DFT results

## CuIn5 (100) surface (space group I4/mcm, No. 140), film thickness 3.5 Å
WC results
remark: doubtful: it includes the strain energy of another functional's geometry
surface energy: 0.69 J m⁻²

## Nb3Si2 (space group P4/mbm, No. 127), Sr_Nb defect (6-fold site), 1 in every 18 substituted
r²SCAN+SOC results
substitutional energy: 3.32 eV

## AgCu (space group P4/nmm)
optPBE-vdW results
DOS near EF (about ±0.2 eV): 0.290 states/eV per atom

## HfPt2Au (space group P4/mmm)
MACE-MPA-0 (machine-learned potential) results
Hill shear modulus: 68.99 GPa
isotropic Young's modulus in the Voigt–Reuss–Hill (VRH) scheme: 185.4 GPa
c11: 244.6 GPa
c12: 196.0 GPa
c13: 145.1 GPa
c33: 320.3 GPa

## CsCl-type ruthenium monosilicide (space group Pm-3m, No. 221), Li_Ru defect, 1 in every 16 substituted
PBEsol results
DOS near EF (about ±0.4 eV): 0.206 states/eV per atom

## La2ScFeO6 (space group P-1, No. 2), neutral V_La defect, pure-element reservoirs, 30-atom supercell
r²SCAN+rVV10 results
remark: not the ground state; doubtful: it includes the strain energy of another functional's geometry
E_form: 10.25 eV

## KEuSiS4 (space group P21/m, No. 11), Al_Si defect, 1 in every 4 substituted
PBEsol results
DOS near EF (about ±0.4 eV): 1.238 states/eV per atom
spin polarisation of the electronic states near the Fermi level: 96.44 %
highest spin magnetic moment among all atomic sites: 6.562 μ_B

## Zn3GeTe2F6 (space group C2, No. 5), neutral F_i defect, 36-atom simulation cell
HSE06 results
calculated width of the largest electronic gap close to EF: 1.838 eV
calculated energy gap between occupied and unoccupied states: 1.838 eV
total spin magnetic moment of the cell: 1 μ_B
highest spin magnetic moment among all atomic sites: 0.482 μ_B

## FeCo4Ni (11-20) surface (space group P3m1, No. 156), film thickness 3.7 Å
HSE06 results
remark: doubtful: the cells may differ in a second way, such as a distortion that only some of them made, so their differences needn't come from the stated change
net spin moment: 2.01 μ_B/atom

## La2Au3Cu (space group Pmm2, No. 25), neutral V_Cu defect, 24-atom simulation cell
HSE06 results
DOS near EF (about ±0.4 eV): 0.575 states/eV per atom

## Nd2Ni2Al (space group Immm)
PBEsol results
net spin moment: 1.38 μ_B/atom

## Y6RuI10 (space group P-1, No. 2), neutral O_i defect, 34-atom simulation cell
MS0 results
calculated width of the largest electronic gap close to EF: 0.783 eV
calculated energy gap between occupied and unoccupied states: 0.212 eV

## Y4ScSe4 (space group I4/m, No. 87), Zr_Y defect, 1 in every 16 substituted
PBEsol results
substitutional energy: 1.26 eV

## Ti2NbPt3 (space group Imma), (001) surface, 17.7 Å film
PET-OMat-S (machine-learned potential) results
surface energy: 2.19 J m⁻²

## PdCu2Sn2 (11-20) surface (space group P-6m2, No. 187), film thickness 8.8 Å
optB88-vdW results
remark: doubtful: it includes the strain energy of another functional's geometry
surface energy: 0.83 J m⁻²

## α-stannous sulfide, Nb_Sn defect, 1 in every 16 substituted
AM05 results
remark: doubtful: the moment doesn't fit the electron count, so bands are partly filled on this k-mesh
total spin magnetic moment of the cell: 2.79 μ_B
highest spin magnetic moment among all atomic sites: 1.572 μ_B

## InGa3Al3N7 (space group R3m, No. 160), neutral Ga_Al defect (site 3 of 3), 42-atom simulation cell
r2SCAN results
mean radial displacement of the defect's first coordination shell (positive outward): 0.051 Å
largest atomic shift in the host crystal: 0.051 Å

## Cu3AlTe4 (space group P-43m, No. 215), Co_Al defect, 1 in every 4 substituted
r²SCAN-L results
DOS near EF (about ±0.4 eV): 0.519 states/eV per atom

## Ba2Mg3Zn (space group R-3m, No. 166), neutral O_i defect, pure-element reservoirs, 24-atom supercell
r2SCAN results
E_form: -4.92 eV

## Hf4PdCu (space group P4/mmm, No. 123), neutral Pd_Cu defect, pure-element reservoirs, 54-atom supercell
PET-OMAD-S (machine-learned potential) results
E_form: -1.14 eV

## Sc8C3N (space group R-3m, No. 166), neutral V_C defect, 24-atom simulation cell
HSE03 results
DOS near EF (about ±0.4 eV): 0.556 states/eV per atom

## Zr3Au3Cu2 (space group P-62m, No. 189), Sc_Zr defect, 1 in every 9 substituted
HSE06 results
DOS near EF (about ±0.4 eV): 0.664 states/eV per atom

## U2Ni2Sn (space group P4/mbm, No. 127), Co_Ni defect, with 25% cobalt
LDA results
DOS near EF (about ±0.4 eV): 2.035 states/eV per atom
spin polarisation of the electronic states near the Fermi level: 12.77 %
total spin magnetic moment of the cell: 1.676 μ_B
highest spin magnetic moment among all atomic sites: 0.430 μ_B

## Bi2IBr5 (space group P1)
r²SCAN+D3(BJ) results
E_f: -0.99 eV/atom

## K4MnBr6 (space group R-3c, No. 167), neutral V_Mn defect, pure-element reservoirs, 44-atom supercell
r²SCAN+rVV10 results
remark: doubtful: it includes the strain energy of another functional's geometry
E_form: 4.28 eV

## Ga3AlP2Sb2 (space group Cmm2, No. 35), neutral V_Ga defect (site 1 of 2), pure-element reservoirs, 32-atom supercell
r2SCAN results
E_form: 2.68 eV

## CaIrSn (space group P-62m), (10-10) surface, 12.4 Å film
r²SCAN+SOC results
remark: doubtful
DOS near EF (about ±0.2 eV): 0.454 states/eV per atom

## La5SnGe2 (space group Fmmm, No. 69), neutral V_La defect (14-fold site), 32-atom simulation cell
PBEsol results
DOS near EF (about ±0.4 eV): 1.032 states/eV per atom

## Ti8N3O2 (space group C2/m), (110) surface, 15.1 Å film
MACE-MPA-0 (machine-learned potential) results
surface energy: 1.86 J m⁻²

## Ti3Cu2Ga (space group P4/mmm, No. 123)
PET-MAD-S 1.6 (machine-learned potential) results
compression modulus: 120 GPa

## NaMgAsO4 (space group I-4, No. 82), Ge_As defect, 1 in every 5 substituted
HSE06 results
remark: doubtful: it includes the strain energy of another functional's geometry
substitutional energy: 2.16 eV

## Tl5Br4I (110) surface (space group I4/mmm, No. 139), film thickness 10.0 Å
HSE06 results
EA: 2.62 eV